Simulation summary

CdAu2GeS4 (space group Pmn2_1, orthorhombic), (100) in-plane biaxial strain of +1.6%, no out-of-plane cell relaxation; DFT-r2SCAN; total energy per atom referenced to zero strain: 1.733 meV atom⁻¹; mean biaxial stress (tension positive): 0.810 GPa
TaLuMg2O6 (space group R3, rhombohedral); r²SCAN+rVV10; computed direct gap Eg,dir: 4.948 eV
CdCa2O3 (space group P-3m1, trigonal), lattice fixed to that of Ca2MgO3; MACE-MPA-0 (machine-learned potential); incompressibility: 176 GPa
PtTi5 (space group C2/m, monoclinic); DFT-PBEsol; formation energy from the elements: -0.36 eV atom⁻¹
Pt5Se6Te4 (space group P-3m1, trigonal), -0.75% uniaxial strain parallel to [1-100]; rVV10; average volume per atom: 23.5 Å3/atom
CoAu7 (space group Fm-3m, cubic); PBEsol+SOC (remark: not the ground state); near-Fermi-level density of states (DOS, window half-width ≈ 0.2 eV): 0.790 states/eV per atom; maximum site-projected spin moment: 1.847 μ_B; maximum absolute m_orb over all atomic sites: 0.160 μ_B
FePt2Co (space group Pmmm); DFT-PBEsol; average volume per atom: 13.2 Å3/atom
Co3W (space group P4/mmm, tetragonal); DFT-PBEsol; mass per unit volume: 12.84 g/cm³; average distance from each atom to its closest neighbor: 2.489 Å; a: 2.613 Å; lattice constant c: 13.67 Å; average of the 8 shortest interatomic distances from the W site: 2.609 Å